a single Co adatom on Cu(100) under 1.5% of biaxial compression by r²SCAN+rVV10 → nearest-neighbour distance to Cu at the saddle point for the most facile hop 2.30 Å, adatom height at the transition state of the easiest hop, relative to the clean surface's outermost atom 1.84 Å, q_Bader at the saddle point of the easiest hop 0.17 e, magnitude of the adatom's Hirshfeld spin moment at the transition state of the lowest-barrier hop 2.18 μB